trigonal ScSb3Te6 (P-3m1); r²SCAN+rVV10; heat of formation: -0.39 eV atom⁻¹
orthorhombic CoMnSe3 (Pmn2_1); r²SCAN+rVV10 (remark: the magnetic order is undecided); maximum on-site magnetic moment: 4.07 Bohr magnetons; saturation magnetization: 0.12 T; magnitude of the spin polarization at the Fermi level: 95 %; ferromagnetic stabilization energy relative to the lowest competing magnetic order: -74 meV per magnetic atom
Ge (P43212); HSE06 hybrid DFT; calculated energy gap: 0.95 eV
Zn2ZrTiTe6 (Pm); r²SCAN+rVV10; volumetric mass density: 6.02 g cm⁻³; E_hull (compound itself excluded from the hull): 34 meV/atom; cohesion energy: 3.67 eV atom⁻¹; DOS at the Fermi level: 0.19 per eV per atom
ScMn4Si2 (P42/mnm); r2SCAN meta-GGA; energy gain ΔE of the spin-spiral (SS) state vs. the lowest collinear state: 0.0 meV per magnetic atom; spin-spiral rotation angle per unit length: 0 ° per nm; canting angle from collinear alignment of the spin spiral's closest spins that rotate relative to each other: 0.00 deg; portion of the energy cost of twisting the magnetic order offset by frustrated couplings: 30 %
orthorhombic iron disilicide (FeSi2) (Pnma); HSE06 hybrid DFT; calculated energy gap: 0.93 eV [measured: FeSi2 (orthorhombic β, Cmce): band gap 0.85 eV (298 K, direct)]
rhombohedral TlNdTe2 (R-3m); r²SCAN+rVV10; shear modulus: 20 GPa; elastic modulus: 51 GPa
orthorhombic ordered Sn0.5Ge0.5O2 (Cmcm); r²SCAN+rVV10; heat of formation: -1.79 eV atom⁻¹
KFe4Sb12 skutterudite; r2SCAN meta-GGA; volumetric mass density: 7.23 g cm⁻³; E_hull (compound itself excluded from the hull): 38 meV/atom; cohesion energy: 2.98 eV atom⁻¹; DOS at the Fermi level: 0.36 per eV per atom
FeGeTe3 (C2/m); r²SCAN+rVV10; atomic volume: 27.9 Å³ per atom
triclinic BaV4O10·4H2O (P-1); r²SCAN+U; atomic volume: 10.5 Å³ per atom
trigonal AuVSe3 (P-3m1); r²SCAN+rVV10; atomic volume: 21.1 Å³ per atom
MgAs2O6 (P-31m); r²SCAN+U; heat of formation: -1.87 eV atom⁻¹
rhombohedral MgCo2Be8Si (R3m); r2SCAN meta-GGA; atomic volume: 8.8 Å³ per atom
triclinic BaCrHfO6 (P-1); r2SCAN meta-GGA; calculated direct band gap: 1.68 eV
TiP3N6 (P21); r²SCAN+rVV10; maximum on-site magnetic moment: 0.69 Bohr magnetons; saturation magnetization: 0.00 T; ferromagnetic stabilization energy relative to the lowest competing magnetic order: -3 meV per magnetic atom
cubic iron(III) oxide (Fe2O3) (Ia-3); r²SCAN+U; magnetic moment per atom: 0.00 μB/atom [measured: Fe2O3 (maghemite (γ)): saturation moment per atom 0.5 μB]
monoclinic Cr2RuS5 (P2_1/c); r²SCAN+rVV10; volumetric mass density: 4.71 g cm⁻³; E_hull (compound itself excluded from the hull): 92 meV/atom; cohesion energy: 4.54 eV atom⁻¹
trigonal BiTeF (P3m1); r2SCAN meta-GGA; atomic volume: 25.9 Å³ per atom
monoclinic BeB10C4 (C2); r2SCAN meta-GGA; heat of formation: 0.00 eV atom⁻¹
hexagonal Re3Tc3MnB3 (P6_3mc); r2SCAN meta-GGA; heat of formation: -0.30 eV atom⁻¹
triclinic Cu2Hg2O5 (P-1); r²SCAN+rVV10; magnetic moment per atom: 0.00 μB/atom
Mn2CoRu5 (Pmm2); r2SCAN meta-GGA; bulk modulus B_0: 220 GPa
rhombohedral CaMo4Au2 (R-3m); r2SCAN meta-GGA; heat of formation: -0.21 eV atom⁻¹
NiZrN2 (I41/amd); r2SCAN meta-GGA; calculated direct band gap: 1.66 eV
orthorhombic calcium chloride (Pnnm); the RPA on a second structure type (on r²SCAN's orbitals); RPA relative energy of the rutile structure: 1 meV/atom; abs(E_RPA − E_RPA(rutile-type)): 1 meV/atom
trigonal AgGeIO6 (P312); r²SCAN+rVV10; volumetric mass density: 5.90 g cm⁻³; E_hull (compound itself excluded from the hull): 53 meV/atom; cohesion energy: 3.66 eV atom⁻¹
triclinic CrMoN2 (P-1); HSE06 hybrid DFT; calculated direct band gap: 0.80 eV
monoclinic Fe3N3H2 (Cm), double counting: fixed, bands: pbesol, kelvin: 600; PBEsol+DMFT at 600 K with a fixed double counting, paramagnetic; energy gap from paramagnetic DMFT: 0.0 eV; maximum persistent local magnetic moment along one axis in the paramagnetic state (DMFT): 2.95 Bohr magnetons; largest equal-time local moment ⟨m_z²⟩^(1/2) from dynamical mean-field theory (DMFT): 3.17 Bohr magnetons
Li8AsCl5 (C2/m); r²SCAN+rVV10; bulk modulus B_0: 23 GPa
monoclinic Pt3C (C2/m); r2SCAN meta-GGA; magnetic moment per atom: 0.00 μB/atom
Cu2Ge2O5 (R-3m); r2SCAN meta-GGA; atomic volume: 12.8 Å³ per atom